Computed values

Formula; System; Theory; Remark; Bader charge of the reacting Cu atom at the transition state [e]; Bader charge of the reacting S atom at the transition state [e]; Bader charge of the reacting Mo atom at the transition state [e]; Bader charge of the reacting Cl atom at the transition state [e]
clean (100) surface of copper; "reaction [C4H9S]* + MoCl5 → Cl* + [C4H9S]MoCl4 at a full inhibitor layer of butanethiol (bound by BuSH → C4H9S* + ½ H2; 5.9 per nm²), less one molecule per cell,, A = 1.01 nm² per cell"; r2SCAN+rVV10; the reference layer relaxed to a lower form; 0.17; -0.48; 1.62; -0.60